DFT results

Task: estimate the r2SCAN+rVV10 result for CaMg5As4 (P-3m1).
Answer: formation energy -0.94 eV per atom

Q: What does HSE06 give for YZnP (P-6m2, No. 187)?
A: The formation energy is -0.91 eV per atom.

Task: estimate the AM05 result for KLi6BiO6 (R-3m).
Answer: formation energy -1.76 eV per atom

Task: estimate the PBEsol result for YNiAl (P-62m).
Answer: formation energy -0.61 eV per atom

Task: estimate the PBEsol result for Au2GeO3 (Cc, No. 9).
Answer: formation energy -0.59 eV per atom

Task: estimate the r2SCAN result for Li2RhO2F (P-3m1, No. 164).
Answer: formation energy -1.99 eV per atom

Q: What does r2SCAN+rVV10 give for Al7P4Sb3 (R3m, No. 160) (remark: doubtful: it includes the strain energy of another functional's geometry)?
A: The formation energy is -0.42 eV per atom.

Task: estimate the PET-MAD-S 1.6 (machine-learned potential) result for Pb5SnSe3Te3 (P3m1, No. 156).
Answer: formation energy -0.55 eV per atom

Task: estimate the r2SCAN result for KLaZr2O6 (Imm2, No. 44).
Answer: formation energy -3.53 eV per atom

Q: What does SevenNet-l3i5+D3(BJ) (machine-learned potential) give for MgZn3Hg2O6 (Pm)?
A: The formation energy is -1.24 eV per atom.

Q: What does r2SCAN give for stannite-type Cu2ZnGeTe4?
A: The formation energy is -0.23 eV per atom.

Task: estimate the r2SCAN result for NbW2CN2 (Amm2, No. 38).
Answer: formation energy -0.50 eV per atom

Task: estimate the PBEsol result for ZrZn5 (Cmmm).
Answer: formation energy -0.18 eV per atom

Q: What does LDA give for Co3In2B2 (Cmmm, No. 65) (remark: doubtful: it includes the strain energy of another functional's geometry)?
A: The formation energy is -0.10 eV per atom.

Task: estimate the MS2 result for CsInTe2 (I-4m2) (remark: doubtful: it includes the strain energy of another functional's geometry).
Answer: formation energy -0.73 eV per atom

Q: What does r2SCAN give for In2Al5P3As4 (R3m, No. 160)?
A: The formation energy is -0.56 eV per atom.